According to r²SCAN, a neutral vacant Hf site (site 1 of 2) in triclinic Hf2TiMo3N6 (hafnium titanium molybdenum nitride) (#1) (36-atom simulation cell) has an average displacement of first-nearest-neighbor atoms away from the defect site of 0.069 angstrom and a maximum host-atom displacement of 0.208 angstrom.
According to r²SCAN, neutral antisite Pd on the As sublattice in tetragonal ZnPdLa2As2O2 (#115) (32-atom simulation cell) has an average displacement of first-nearest-neighbor atoms away from the defect site of -0.024 angstrom and a maximum host-atom displacement of 0.179 angstrom.
At the r²SCAN level, a neutral vacant Ag site (site 3 of 4) in monoclinic Ag-Al compound Ag2Al (#8) (36-atom simulation cell) shows an average displacement of first-nearest-neighbor atoms away from the defect site of -0.047 angstrom and a maximum host-atom displacement of 0.153 angstrom.
At the r²SCAN level, neutral antisite Si on the Ge sublattice (next to 2 Ge and 2 Sn) in monoclinic Sn5Ge5Si2 (#8) (36-atom simulation cell) shows an average displacement of first-nearest-neighbor atoms away from the defect site of -0.040 angstrom and a maximum host-atom displacement of 0.041 angstrom.
According to r²SCAN+D3(BJ), a neutral vacant Hf site (site 3 of 4) in monoclinic SnHf4Se9Te (#8) (30-atom simulation cell) (remark: doubtful: the cell, or its vacuum, may be too small for this result) has an average displacement of first-nearest-neighbor atoms away from the defect site of 0.141 angstrom and a maximum host-atom displacement of 0.716 angstrom.
According to r²SCAN, a neutral As vacancy (next to 5 Sc and 1 Ti) in Sc4TiAs5 (I4/m) (40-atom cell) has an average displacement of first-nearest-neighbor atoms away from the defect site of 0.084 angstrom and a maximum host-atom displacement of 0.180 angstrom.
At the r²SCAN level, a neutral In vacancy (site 1 of 2) in Ti12AgIn3 (P4/mmm) (32-atom cell) shows an average displacement of first-nearest-neighbor atoms away from the defect site of -0.050 angstrom and a maximum host-atom displacement of 0.076 angstrom.
According to HSE06, a neutral vacant O site (site 2 of 4) in monoclinic LiInW2O8 (lithium indium tungstate) (#15) (48-atom simulation cell) (remark: doubtful: the result may have an error that comes from the set-up or the analysis) has an average displacement of first-nearest-neighbor atoms away from the defect site of 0.128 angstrom.
At the r²SCAN level, a neutral Cu vacancy (site 2 of 3) in InCu3Ga4O8 (Pmm2) (32-atom cell) shows an average displacement of first-nearest-neighbor atoms away from the defect site of 0.129 angstrom and a maximum host-atom displacement of 0.536 angstrom.
At the r²SCAN level, neutral antisite Zr on the Ru sublattice in tetragonal Zr-Ru-Au compound ZrRuAu2 (#123) (32-atom simulation cell) shows an average displacement of first-nearest-neighbor atoms away from the defect site of 0.053 angstrom and a maximum host-atom displacement of 0.155 angstrom.
At the r²SCAN+D3(BJ) level, a neutral Sb vacancy (site 1 of 2) in ScBiSb2Te6 (Cm) (30-atom cell) shows an average displacement of first-nearest-neighbor atoms away from the defect site of 0.022 angstrom and a maximum host-atom displacement of 0.200 angstrom.
At the r²SCAN level, a neutral vacant Cl site in cubic Fr2SiCl6 (#225) (36-atom simulation cell) shows an average displacement of first-nearest-neighbor atoms away from the defect site of 0.098 angstrom and a maximum host-atom displacement of 0.105 angstrom.
According to r²SCAN, a neutral Ga-on-Ag antisite in AgGa6Sn (P4/mmm) (32-atom cell) has an average displacement of first-nearest-neighbor atoms away from the defect site of 0.013 angstrom and a maximum host-atom displacement of 0.067 angstrom.
According to r²SCAN, neutral antisite Zn on the Cu sublattice (site 2 of 6) in monoclinic Mg-Cu-Zn compound Mg3Cu8Zn (#8) (36-atom simulation cell) has an average displacement of first-nearest-neighbor atoms away from the defect site of 0.007 angstrom and a maximum host-atom displacement of 0.029 angstrom.
At the r²SCAN+D3(BJ) level, a neutral Te vacancy in TiTe2 (R-3m) (36-atom cell) shows an average displacement of first-nearest-neighbor atoms away from the defect site of 0.344 angstrom and a maximum host-atom displacement of 0.382 angstrom.
At the r²SCAN+rVV10 level, a neutral vacant S site (site 3 of 3) in monoclinic W3NbS3Se5 (#6) (24-atom simulation cell) shows an average displacement of first-nearest-neighbor atoms away from the defect site of -0.031 angstrom and a maximum host-atom displacement of 0.056 angstrom.